{"formula": "Cr6SnSi", "sg": "Pm-3", "xc": "MACE-MPA-0 (machine-learned potential)", "energy of mixing from Cr3Si and Cr3Sn in the Pm-3n structure [meV/atom]": 29.28}